Computed values

* isolated Pd adatom on clean β-Si₃N₄(0001): r²SCAN+rVV10 (remark: the surface is metastable, as it has a lower form) nearest-neighbor N distance at the lowest-energy site 2.19 Å, Δz from the clean surface's topmost atom, at the most stable binding site 0.21 Å, Bader charge at the most stable site 0.11 e, unsigned Hirshfeld spin moment of the adatom in its ground-state adsorption site 0.00 μ_B